PdTe₂Ti (P2₁/c) was studied in r2SCAN+rVV10, where its quadrupole coupling size (Ti) equals 20.2 MHz and its highest NQR line (Ti) equals 3.95 MHz.
Within r2SCAN meta-GGA, Ba2MgAg3In4 (P-4m2) is found to have a quadrupole coupling size (Mg) of 2.43 MHz and a highest NQR line (Mg) of 0.730 MHz.
Within r2SCAN meta-GGA, LaNiPd (P6̄m2) is found to have a quadrupole coupling size (Ni) of 2.71 MHz, a highest NQR line (Ni) of 1.35 MHz, a field gradient Vzz (Pd) of 5.44 ×10²¹ V/m², a field gradient's asymmetry (Pd) of 0.00, a quadrupole coupling size (Pd) of 86.9 MHz and a highest NQR line (Pd) of 26.1 MHz.
SrRuO₃ (SRO) (Cmmm) was studied in r2SCAN meta-GGA, where its quadrupole coupling size (Ru) equals 211 MHz and its highest NQR line (Ru) equals 63.3 MHz.
Within r2SCAN meta-GGA, FeRh4ZnAl2 (P4/mmm) is found to have a quadrupole coupling size (Zn) of 0.172 MHz and a highest NQR line (Zn) of 0.051 MHz.
Within r2SCAN+rVV10, RuOI2 (Immm) is found to have a quadrupole coupling size (O) of 2.19 MHz, a highest NQR line (O) of 0.658 MHz, a field gradient Vzz (I) of -66.9 ×10²¹ V/m², a field gradient's asymmetry (I) of 0.17, a quadrupole coupling size (I) of 1113 MHz and a highest NQR line (I) of 332 MHz.
Within r2SCAN meta-GGA, CsKO₆Rb₂Te₂ (P321) is found to have a quadrupole coupling size (Rb) of 8.14 MHz, a highest NQR line (Rb) of 4.07 MHz, a field gradient Vzz (K) of -0.58 ×10²¹ V/m², a field gradient's asymmetry (K) of 0.00, a quadrupole coupling size (K) of 0.841 MHz and a highest NQR line (K) of 0.420 MHz.
Within r2SCAN meta-GGA, LaRu2RhB2 (Cmmm) is found to have a quadrupole coupling size (Ru) of 76.1 MHz, a highest NQR line (Ru) of 22.0 MHz, a field gradient Vzz (Rh) of -7.05 ×10²¹ V/m², a field gradient's asymmetry (Rh) of 0.34, a field gradient Vzz (B) of 0.30 ×10²¹ V/m² and a field gradient's asymmetry (B) of 0.46.
BaCu₂Zn (Pmmn) was studied in r2SCAN meta-GGA, where its quadrupole coupling size (Cu) equals 36.2 MHz, its highest NQR line (Cu) equals 18.1 MHz, its field gradient Vzz (Zn) equals 7.43 ×10²¹ V/m², its field gradient's asymmetry (Zn) equals 0.22, its quadrupole coupling size (Zn) equals 21.9 MHz and its highest NQR line (Zn) equals 6.51 MHz.
Within r2SCAN+U+rVV10, Cl₆MgMnTl (P3̄) is found to have a quadrupole coupling size (Mn) of 13.3 MHz and a highest NQR line (Mn) of 3.98 MHz.
Within r2SCAN meta-GGA, BaPdZn (P6̄m2) is found to have a quadrupole coupling size (Pd) of 98.6 MHz, a highest NQR line (Pd) of 29.6 MHz, a field gradient Vzz (Zn) of 7.27 ×10²¹ V/m², a field gradient's asymmetry (Zn) of 0.00, a quadrupole coupling size (Zn) of 21.4 MHz and a highest NQR line (Zn) of 6.43 MHz.
Al₂IrLa (Cmcm) was studied in r2SCAN meta-GGA, where its quadrupole coupling size (Al) equals 9.85 MHz and its highest NQR line (Al) equals 2.95 MHz.